reduced-density amorphous InGaZnO4 (ρ = 4.75 g cm⁻³), O atom (bonded to 2 In and 2 Zn; 3.79 Å from the defect) at an O vacancy holding two H (charge +2; as one H on metal and a hydroxyl; the missing O was bonded to 2 In, 1 Ga and 1 Zn; nearest metals Zn at 2.0 Å, Ga at 2.1 Å, In at 2.6 Å, In at 2.7 Å and Ga at 3.3 Å) by LAK on r2SCAN geometries (remark: such values missed their lab check; a learned potential made the glass) → quadrupole coupling C_Q of ¹⁷O 2.41 MHz